crystal	space group	system	functional	remark	result	lab value
monoclinic ordered Sn₀.₅Ge₀.₅Se₀.₈₇₅Te₀.₁₂₅	Pm	+3% strain along [100], no Poisson relaxation	HSE06@PBE	-	theoretical direct gap Eg,dir 1.250 eV	-
tetragonal Na₂LiInP₂	P4̄m2	-	PET-OMAD-S (machine-learned potential)	-	elastic stiffness c44 21.34 GPa; ν (Hill average) 0.239; longitudinal wave velocity of the polycrystalline aggregate 4.789 km/s; transverse elastic wave velocity in the polycrystal 2.803 km/s; ΘD (elastic) 339.1 K	-
GaBAs2	R3m	+1.5% biaxial strain in the (0001) plane	PET-OMAD-S (machine-learned potential)	-	strain energy 4.348 meV atom⁻¹; average in-plane stress (σxx + σyy)/2 (tensile > 0) 2.559 GPa	-
alpha-chromia	-	-	TASK	-	maximum local spin moment 2.720 μB	ordered moment 2.8 μB (for Cr, 4.2 K)
In3GaN3As	P3m1	-	GGA-PBEsol	-	mean atomic volume 17.0 Å³ per atom	-
3C-barium ruthenate	-	under +1.5% shear between [110] and [001]	GGA-PBE	doubtful	strain energy 0.819 meV atom⁻¹; shear component of the stress tensor 1.292 GPa	-
Cu6InAuS4	R-3	-1.5% biaxial strain in the (10-10) plane, other dimensions held	PET-OMAD-S (machine-learned potential)	-	strain energy 2.946 meV atom⁻¹; average in-plane stress (σxx + σyy)/2 (tensile > 0) -2.108 GPa	-
rhombohedral scandium aluminate	R3c	-	optB88-vdW	-	theoretical direct gap Eg,dir 4.864 eV	-
rhombohedral AlB₄Sb₅	R3m	-	GGA-PBE	-	density of states within about 0.2 eV of the Fermi energy 0.115 states/eV per atom	-
tetragonal Ca₂ZrMnBi₄	P4̄m2	-	r²SCAN	doubtful: it includes the strain energy of another functional's geometry	ΔHf -0.50 eV per atom	-
TiSn₃S₈	-	atomically thin sheet, constrained to the ZrSn₃S₈ lattice	GGA-PBEsol	-	electron affinity χ 6.03 eV	-
monoclinic ordered Zr₀.₅Hf₀.₅Si	Pm	constrained to the ZrTiSi₂ lattice	GGA-PBE	-	density of states within about 0.4 eV of the Fermi energy 0.259 states/eV per atom	-
rhombohedral Li₂NbBiO₆	R3	-	MACE-MPA-0 (machine-learned potential)	without LO-TO splitting	highest-frequency Γ mode without LO–TO splitting 675 1/cm	-
hexagonal MoVSe₄	P6̄m2	constrained to the MoVS₄ lattice	PBE+D3(BJ)	-	average nearest-neighbor distance 2.455 Å; average distance from the Se site to its 3 nearest neighbors 2.455 Å	-
tetragonal Li₂VNbSe₆	P4/m	-	PET-OMat-S (machine-learned potential)	-	mean atomic volume 22.1 Å³ per atom	-
monoclinic InTeI	P2₁/c	constrained to the AuTeI lattice	HSE06@PBE	-	theoretical direct gap Eg,dir 1.751 eV	-